Computed values

[r2SCAN] trigonal SrFePtO6 (space group P312): electron effective mass m* = 3.80 m_0